vacant Si site near the interface between a pseudomorphic Si₀.₇₅Ge₀.₂₅ layer and its Si(001) substrate, 0.7 Å into Si₀.₇₅Ge₀.₂₅ from interface no. 1, site having 1 Ge and 3 Si atoms as bonding partners
functional: HSE06 hybrid DFT
remark: one site in one model; one charge is only metastable; this method missed its lab check
ε_vert(+1→0) − E_VBM(Si₀.₇₅Ge₀.₂₅): 0.09 eV
relaxation energy after the vertical transition from charge +1 to 0: 0.23 eV
ΔQ = (Σ m_i ΔR_i²)^½ between charge states +1 and 0: 6.0 amu^½ Å

Ge dangling bond bonded to two Si atoms and one Ge atom near the interface between SiO₂ and fully relaxed Si₀.₇₅Ge₀.₂₅(001), 0.9 Å deep in Si₀.₇₅Ge₀.₂₅, measured from interface 1
functional: HSE06 hybrid DFT
remark: one site in one model; this method failed its lab check on Si and SiC
ε_vert(0→-1) − E_VBM(Si₀.₇₅Ge₀.₂₅): 1.02 eV
relaxation energy after the vertical transition from charge 0 to -1: 0.54 eV
ε_vert(-1→0) − E_VBM(Si₀.₇₅Ge₀.₂₅): -0.10 eV
relaxation energy after the vertical transition from charge -1 to 0: 0.58 eV
ΔQ = (Σ m_i ΔR_i²)^½ between charge states 0 and -1: 4.9 amu^½ Å